r2SCAN meta-GGA run on PbCdSSe [P3m1], +1% uniaxial deformation along [11-20] finished: mean lateral strain ε_lat = -0.336 %